Simulation summary

GaRh₂SrGe in P4/nmm / DFT-r2SCAN / Sr 4d partial density of states at the Fermi level per eV per Sr atom 0.33 / Rh 4d partial density of states at the Fermi level per eV per Rh atom 0.36 / Ga 4s partial density of states at the Fermi level per eV per Ga atom 0.064 / Ga 4p partial density of states at the Fermi level per eV per Ga atom 0.42 / Ge 4s partial density of states at the Fermi level per eV per Ge atom 0.044 / Ge 4p partial density of states at the Fermi level per eV per Ge atom 0.26
MnCeSi in P4/nmm / DFT-r2SCAN / 11 component of the elastic stiffness tensor in Voigt notation 136 GPa / 12 component of the elastic stiffness tensor in Voigt notation 18.1 GPa / 13 component of the elastic stiffness tensor in Voigt notation 37.7 GPa / 33 component of the elastic stiffness tensor in Voigt notation 96.7 GPa / 44 component of the elastic stiffness tensor in Voigt notation 45.4 GPa / 66 component of the elastic stiffness tensor in Voigt notation 66.0 GPa
Re₄NdSi₂ in Pnnm / DFT-r2SCAN / mean Bader charge on neodymium atoms 1.58 e / mean Bader charge on rhenium atoms -0.29 e / mean Bader charge on silicon atoms -0.21 e
PdIrAs in P4/nmm / DFT-r2SCAN / bare plasma frequency ω_pl 3.08 eV / RMS Fermi velocity 6.81 ×10⁵ m/s / resistivity–mean free path product (ρλ) 35.5 ×10⁻¹⁶ Ω m² / lowest plasma frequency ω_p 2.78 eV / largest principal value of ω_p 3.22 eV / figure of merit ρλ along the optimal transport axis 32.6 ×10⁻¹⁶ Ω m²
GaCoSr₂O₅ in Cmc2₁ / r2SCAN+U / incompressibility 106 GPa
FeW₄Nb₅ in P4/mmm / DFT-r2SCAN / volume per atom 16 Å^3/atom
TaRb₂OCl₅ in I4mm / r2SCAN+rVV10 / average Bader volume per Rb atom 27.4 Å^3 / average Bader volume per Ta atom 10.7 Å^3 / average Bader volume per O atom 21.0 Å^3 / average Bader volume per Cl atom 30.0 Å^3
Mg2AgIn8 in P4/mmm / DFT-r2SCAN / Ag 4d partial density of states at the Fermi level per eV per Ag atom 0.064 / In 5s partial density of states at the Fermi level per eV per In atom 0.13 / In 5p partial density of states at the Fermi level per eV per In atom 0.34
PdGa2Sn in P21/m / DFT-r2SCAN / spectral extent of optical hyperbolicity 0.00 eV / mean interband ε″ (800–2500 nm) 54
Al₈Mn₄Dy in I4/mmm / DFT-r2SCAN / non-4f contribution to the total magnetic moment 0.00 μB per formula unit
MnCo₅Se₈ in F4̄3m / DFT-r2SCAN / energy above the hull (EAH) 18 meV/atom / atomisation energy per atom 3.77 eV/atom / ρ 6.36 g/cm^3
Al₄BaTe₇ in Pc / r2SCAN+rVV10 shifted to the HSE06 gap / refractive index n_b at 589 nm 2.87 / n (λ = 589 nm, E nearly ⊥ ab) 2.89 / refractive index for 589 nm light polarised at an angle of 3° to the a-axis 2.92
ZnPdCa in Pnma / DFT-r2SCAN / number of electrons in occupied 4d states per Pd atom 9.7 / occupied Pd 4d band center relative to the Fermi level -3.11 eV / number of electrons in occupied 3d states per Zn atom 10 / occupied Zn 3d band center relative to the Fermi level -7.36 eV
PdY₄SeS₂ in P2/m / DFT-r2SCAN / first-neighbor distance r(Y–S) 2.77 Å / first-neighbor distance r(Y–Pd) 2.82 Å / first-neighbor distance r(Y–Se) 2.88 Å
ZnPd₂CaSr in Imm2 / DFT-r2SCAN / 11 component of the elastic stiffness tensor in Voigt notation 109 GPa / 12 component of the elastic stiffness tensor in Voigt notation 58.1 GPa / 13 component of the elastic stiffness tensor in Voigt notation 38.5 GPa / 22 component of the elastic stiffness tensor in Voigt notation 107 GPa / 23 component of the elastic stiffness tensor in Voigt notation 32.7 GPa / 33 component of the elastic stiffness tensor in Voigt notation 89.1 GPa
SnGaAu₂Ba in P4/nmm / DFT-r2SCAN / bare conduction-electron plasma energy E_p 4.51 eV / lowest of the three principal unscreened plasma energies 2.44 eV / energy of the lowest plasmon mode 10.85 eV / LSPR quality factor −ε′/ε″ (λ = 633 nm) 0.46 / α_s (opaque sample) 36 % / T_vis of a 10 nm film 27 %
C₁₆H₁₂FNO₂S in P1̄ / r2SCAN+rVV10 / electron effective mass 6.90 m_0
Mo5CrGa2 in P-4m2 / DFT-r2SCAN / incompressibility 217 GPa
ThPtAs in P3m1 / DFT-r2SCAN / Th 6d partial density of states at the Fermi level per eV per Th atom 1.02 / Th 5f partial density of states at the Fermi level per eV per Th atom 0.28 / Pt 5d partial density of states at the Fermi level per eV per Pt atom 0.16 / As 4s partial density of states at the Fermi level per eV per As atom 0.024 / As 4p partial density of states at the Fermi level per eV per As atom 0.11
CeTl₂F₆ in Immm / DFT-r2SCAN / number of electrons in occupied 6s states per Tl atom 1.9 / barycentre of the filled part of the Tl 6s band referenced to the valence band edge E_v -1.63 eV / number of electrons in occupied 6p states per Tl atom 0.4 / barycentre of the filled part of the Tl 6p band referenced to the valence band edge E_v -3.07 eV / number of electrons in occupied 5d states per Ce atom 1.1 / barycentre of the filled part of the Ce 5d band referenced to the valence band edge E_v -3.75 eV
FeMoV₂ in P4/mmm / DFT-r2SCAN / formation energy per atom -0.1 eV/atom
SnMnCs₂Cl₆ in Fm3̄m / r2SCAN+U+rVV10 / first-neighbor distance r(Mn–Cl) 2.52 Å / first-neighbor distance r(Sn–Cl) 2.78 Å / first-neighbor distance r(Cs–Cl) 3.75 Å
CrCu₂Te₄ in I4̄2m / r2SCAN+rVV10 / number of electrons in occupied 3d states per Cu atom 9.7 / occupied Cu 3d band center relative to the Fermi level -2.99 eV / number of electrons in occupied 3d states per Cr atom 5.1 / occupied Cr 3d band center relative to the Fermi level -2.09 eV / number of electrons in occupied 5s states per Te atom 1.9 / occupied Te 5s band center relative to the Fermi level -11.14 eV
LiBaGdS3 in C2/m / r2SCAN shifted to the HSE06 gap / direct absorption edge (α = 1 μm⁻¹) 3.08 eV / calculated E_onset − E_g 0.50 eV / direct absorption edge (α = 10 μm⁻¹) 3.70 eV / 589 nm absorption coefficient due to k-conserving transitions 0.00 per μm / limiting efficiency of a 0.5-micrometre-thick solar cell based on the direct absorption spectrum 3.6 %